Computed values

1. Ir3Co (I4/mmm), -2% uniaxial strain along [001]: r²SCAN density of states within about 0.2 eV of the Fermi energy 0.721 states/eV per atom, average Fermi velocity 4.945 10⁵ m/s, spin polarization near EF -17.08 %, largest local magnetic moment (spin contribution) 2.061 Bohr magnetons